First-principles data

With r2SCAN+rVV10, we obtain for W4S5Se3 (space group Pm, No. 6) (Pm-ordered, unlike-pair fraction 25%) (remark: doubtful: it includes the strain energy of another functional's geometry) an energy per atom referenced to the Pm-ordered phase with 45% unlike pairs of 4.493 meV/atom.